DFT results

InHBrI (R3m), on the lattice of YHBrI by DFT (LDA) => calculated band gap 0.0 eV
InVO4 (Cmcm), -0.8% uniaxial deformation along [100] by DD-r2SCANH => calculated band gap 5.9 eV
Cs2HfBr5I (I4mm), -1% uniaxial deformation along [110] by r2SCANh => calculated band gap 3.8 eV
SrRhGe3 (I4mm), pressure: 7.5 GPa by hybrid DFT (HSE06) => calculated band gap 0.0 eV
MgSc2Pd3 (P4/mmm), +2.4% uniaxial deformation along [110] by DFT (r2SCAN) => calculated band gap 0.0 eV
low-pressure Mg3BN3, (0001) biaxial strain, ε∥ = +1.5%, ε⊥ = 0 by rVV10 => calculated band gap 1.2 eV
ScSbMn2O6 (R3) by HISS (remark: not the ground state) => calculated band gap 4.6 eV
Ta2SnVS8 (Pmm2) by HSE06+D3(BJ) => calculated band gap 0.0 eV